First-principles data

compound, space group, system, theory, "resistivity times mean free path, ρλ (along c) [10⁻¹⁶ Ω m²]"
Ga2SbN2As, P3m1, -, DFT (r2SCAN), 983.8
AgPd, #123, 3 + 3 superlattice, DFT-PBEsol, 15.12